Simulation summary

When InAl4P4Sb in R3m is calculated with AM05, the theoretical Eg is 0.26 eV. As measured, unstrained ZnGaInO4 (phase not stated) has a band gap of 3.4 eV. We ran HSE06 on ZnGaInO₄ in R3m (under biaxial strain of +1.5% in the (11-20) plane) and found that its theoretical Eg is 2.80 eV. In the lab, unstrained ZnCu2SiTe4 (stannite, I-42m) shows a band gap of 1.47 eV (300 K, direct). When stannite ZnCu₂SiTe₄ (under biaxial strain of +2.4% in the (001) plane) is calculated with M06-HF, the theoretical Eg is 5.64 eV. When CdCu₂GeS₂Te₂ in Ama2 (under biaxial strain of +0.8% in the (100) plane) is calculated with PBEsol, the theoretical Eg is 0.00 eV. We ran r2SCAN+D3(BJ) on Hf2NbSe2Te4 in P3m1 (+4.5% biaxial strain in the (0001) plane, other dimensions held) and found that its theoretical Eg is 0.00 eV. We ran r2SCAN+rVV10 on Ge₃Si₃C₄ in R3m and found that its theoretical Eg is 0.00 eV. When C₆H₁₀S₂ in P2₁/c (biaxially strained by +1.5% in the (001) plane, cell otherwise fixed) is calculated with HISS, the theoretical Eg is 5.39 eV. When Hg₃Pb₂S₄Se in R3m (using the Pb₂Cd₃S₄Se cell parameters) is calculated with HSE06, the theoretical Eg is 0.62 eV.